First-principles data

[r2SCAN] IrZrAs in #187, (11-20)-oriented surface, 8.7 Å film: surface energy = 1.8 J/m²
[PBEsol] GaInPSb in #8, (010)-oriented surface, 10.6 Å film: surface energy = 0.5 J/m²
[PBEsol] Rb3AuI2 in I4/mmm, (100) surface, 5.1 Å film: surface energy = 0.2 J/m²
[HSE06] MgLa3Al2 in P-3m1, (11-20) surface, 8.0 Å film (remark: doubtful: it includes the strain energy of another functional's geometry): surface energy = 1.0 J/m²
[HSE06] PdGaO2 in R-3m, (11-20) surface, 5.9 Å film (remark: doubtful: it includes the strain energy of another functional's geometry): surface energy = 1.2 J/m²
[PET-OMat-S (machine-learned potential)] NiSe in P42/mnm, (001) surface, 10.7 Å film: surface energy = 0.7 J/m²
[PET-OMat-S (machine-learned potential)] AgNa₄I₅ in #166, (11-20)-oriented surface, 8.9 Å film: surface energy = 0.1 J/m²
[PET-MAD-S 1.6 (machine-learned potential)] CaPd2Au4 in I4/mmm, (101) surface, 4.2 Å film: surface energy = 1.2 J/m²
[HSE06] Cd3S2Se in Fdd2, (010) surface, 18.8 Å film: surface energy = 0.4 J/m²
[PBEsol] AlCu₂Ni in #160, (11-20)-oriented surface, 6.5 Å film: surface energy = 1.7 J/m²
[r2SCAN] Ru2RhCoAl4 in R3m, (11-20) surface, 10.4 Å film (remark: doubtful: it includes the strain energy of another functional's geometry): surface energy = 2.5 J/m²
[optPBE-vdW] InZn₂Y₈ in #12, (110)-oriented surface, 14.4 Å film (remark: doubtful: it includes the strain energy of another functional's geometry): surface energy = 1.1 J/m²
[r2SCAN] Cr₂Nb in #194, (10-10)-oriented surface, 12.6 Å film: surface energy = 3.1 J/m²
[r2SCAN] GaMn₂W in #225, (110)-oriented surface, 4.1 Å film (remark: doubtful): surface energy = 1.9 J/m²
[MACE-MPA-0 (machine-learned potential)] Co₄ScSb₂ in #136, (100)-oriented surface, 10.9 Å film: surface energy = 1.2 J/m²
[HSE06] Ag₅Pd₂ in #15, (001)-oriented surface, 11.0 Å film (remark: doubtful: it includes the strain energy of another functional's geometry): surface energy = 1.1 J/m²
[HSE06] Cu₂GeO₃ in #9, (010)-oriented surface, 5.3 Å film: surface energy = 0.8 J/m²
[HSE06] GaMg₈ in #139, (001)-oriented surface, 8.8 Å film (remark: doubtful: it includes the strain energy of another functional's geometry): surface energy = 0.8 J/m²
[BLYP] La₄Ca₃ in #139, (101)-oriented surface, 3.7 Å film (remark: doubtful: the cells may differ in a second way, such as a distortion that only some of them made, so their differences needn't come from the stated change): surface energy = 0.6 J/m²
[PBEsol] Nb₂Ta₄C₅ in #12, (110)-oriented surface, 13.5 Å film: surface energy = 3.1 J/m²
[r2SCAN] WTl₂Cl₄Br₂ in #12, (110)-oriented surface, 11.4 Å film: surface energy = 0.1 J/m²
[HSE06] AlNiTh in #189, (10-10)-oriented surface, 6.0 Å film (remark: doubtful: it includes the strain energy of another functional's geometry): surface energy = 1.6 J/m²
[r2SCAN] CdLi₂Ge in #225, (110)-oriented surface, 9.0 Å film: surface energy = 0.5 J/m²
[PET-OMAD-S (machine-learned potential)] Al₃GaN₃As in #156, (11-20)-oriented surface, 8.2 Å film: surface energy = 0.8 J/m²